Calculated properties

C_O defect near the interface between amorphous Al2O3 and the amorphous InGaZn4O7 beneath it, 1.9 Å from interface 1 on the amorphous InGaZn4O7 side
functional: r²SCAN
remark: one site in one model; a metastable level in HSE06; the glass itself may hold the carrier; includes a wider rearrangement of the stack; the same calculation in HSE06 missed its lab check
Et − Ev (+3/+2), a-InGaZn4O7: 1.25 eV
Et − Ev (+1/0), a-InGaZn4O7: 1.23 eV
Et − Ev (0/-1), a-InGaZn4O7: 0.63 eV

O_i near the a-HfO2/a-InGaZn4O7 interface, 1.6 Å from interface 2 on the amorphous HfO2 side, 1 O neighbours at q = +2, 1 Hf, 1 In and 2 Zn neighbours at q = -2
functional: r²SCAN
remark: one site in one model; a metastable level in HSE06; the glass itself may hold the carrier; the defect moves or rebonds away from this site; its depth differs with its charge; the same calculation in HSE06 missed its lab check
Et − Ev (+1/-2), a-InGaZn4O7: 1.00 eV